{"formula": "low-density a-InGaZnO4 model with ρ = 5.24 g·cm⁻³", "case": "10 O atoms (those within 4 Å of the defect) at an O vacancy (charge 0; the missing O was bonded to 2 In and 1 Ga; nearest metals In at 2.4 Å, In at 2.5 Å, Ga at 3.1 Å, Ga at 3.4 Å and In at 3.5 Å)", "xc": "DFT-r2SCAN", "remark": "not checked against measurements; a learned potential made the glass", "average initial-state O 1s BE shift vs. the same atoms in the defect-free cell [eV]": 0.14}
{"formula": "amorphous In-Ga-Zn-O (In:Ga:Zn = 1:1:4)", "case": "11 O atoms (those within 4 Å of the defect) at interstitial H (charge -1; as H on metal; nearest metals Zn at 1.7 Å, Zn at 1.8 Å, Zn at 2.2 Å, Zn at 2.7 Å and Zn at 2.9 Å)", "xc": "DFT-r2SCAN", "remark": "not checked against measurements; a learned potential made the glass; usually not the lowest form at this charge; without the cell's charged background, about 0.2 eV higher per unit of positive charge", "average initial-state O 1s BE shift vs. the same atoms in the defect-free cell [eV]": -0.11}
{"formula": "amorphous form of In2O3", "case": "12 O atoms (those within 4 Å of the defect) at an O vacancy (charge +2; the missing O was bonded to 3 In; nearest metals In at 2.5 Å, In at 2.9 Å, In at 3.2 Å, In at 3.6 Å and In at 3.8 Å)", "xc": "DFT-r2SCAN", "remark": "not checked against measurements; a learned potential made the glass; includes a lasting rearrangement of the glass; without the cell's charged background, about 0.2 eV higher per unit of positive charge", "average initial-state O 1s BE shift vs. the same atoms in the defect-free cell [eV]": -0.02}